Calculated properties

## monoclinic NiAgIn₂ (P2/m, #10)
revTPSS results
remark: doubtful: it includes the strain energy of another functional's geometry
heat of formation: -0.05 eV/atom

## monoclinic Ta₄WTi₂C₇ (Cm, #8)
DFT-PBE results
heat of formation: -0.65 eV/atom

## ZnHfO3 (R3c)
DFT-PBEsol results
heat of formation: -2.73 eV/atom

## rhombohedral GeSi₇C₈ (R3m, #160)
PET-OMat-S (machine-learned potential) results
heat of formation: -0.18 eV/atom